crystal	space group	case	method	remark	result
USOCl2	R3m	-	r²SCAN+D3(BJ)	doubtful	hole conductivity effective mass (directional harmonic mean) 5.096 m₀
InGaSSe	P3m1	ultrathin sheet, 2 layers	LDA	-	hole conductivity effective mass (directional harmonic mean) 2.961 m₀
Ca2HgBr6	C2/m	ultrathin sheet, 4 layers	HSE06+D3(BJ)	doubtful	hole conductivity effective mass (directional harmonic mean) 0.916 m₀
PoGa2Se4	I4/m	-	LAK	-	hole conductivity effective mass (directional harmonic mean) 0.836 m₀
Cs4Ca2Cl4IBr3	Amm2	-	r2SCAN	doubtful	hole conductivity effective mass (directional harmonic mean) 1.859 m₀
SrLaBiZrO6	R3	-	r2SCAN	doubtful: two programs disagree under PBEsol	hole conductivity effective mass (directional harmonic mean) 1.955 m₀; isotropic shear modulus μ (Hill approximation) 37.76 GPa; E_Hill 98.92 GPa; Poisson's ratio (Voigt–Reuss–Hill average) 0.310; v_L (polycrystal) 4.599 km/s; polycrystalline shear wave velocity 2.414 km/s
NiC4N2H8O4	C2/m	ultrathin sheet, 2 layers	r2SCAN	-	hole conductivity effective mass (directional harmonic mean) 1.027 m₀; largest on-site spin moment 1.674 μ_B
Na3Ba3AsSb2	P-62m	-	mBJ	-	hole conductivity effective mass (directional harmonic mean) 0.362 m₀
InAl2PSb2	Imm2	-	PBEsol	-	hole conductivity effective mass (directional harmonic mean) 0.157 m₀; isotropic shear modulus μ (Hill approximation) 30.10 GPa; E_Hill 76.98 GPa; Poisson's ratio (Voigt–Reuss–Hill average) 0.279; v_L (polycrystal) 4.698 km/s; polycrystalline shear wave velocity 2.602 km/s
CsNaMgO2	C2/c	-	SCAN+rVV10	doubtful	hole conductivity effective mass (directional harmonic mean) 3.585 m₀
BaAl2S2Se2	Cccm	-	optB88-vdW	-	hole conductivity effective mass (directional harmonic mean) 0.808 m₀
Ge6AsNO8F6	R3	-	LDA	doubtful	hole conductivity effective mass (directional harmonic mean) 2.452 m₀
LiBa3SrBi3O12	R-3m	-	r2SCAN	doubtful	hole conductivity effective mass (directional harmonic mean) 1.209 m₀
Pb2Sn2MgCdSe6	C2	-	r2SCAN	-	hole conductivity effective mass (directional harmonic mean) 0.240 m₀; E_mix (ref. PbSnCdSe3 and PbSnMgSe3, both Imm2) -0.661 meV per atom
Ag2AlGaSSe3	P1	-	mBJ	doubtful	hole conductivity effective mass (directional harmonic mean) 0.788 m₀
SnGe3RuP4	P1	-	MS-PBEl	-	hole conductivity effective mass (directional harmonic mean) 1.235 m₀